RbNa3Ga4H4 in Pm; DFT-LDA; calculated band gap: 0.00 eV
trigonal ordered MoS0.5Se0.5Te in No. 156; LDA (VWN); calculated band gap: 0.23 eV
NiMoSb2 in P63/mmc; HSE; calculated band gap: 0.00 eV
triclinic ordered AgBS0.5Se1.5 in No. 1, P1 order with 42% unlike pairs; r²SCAN; calculated band gap: 2.08 eV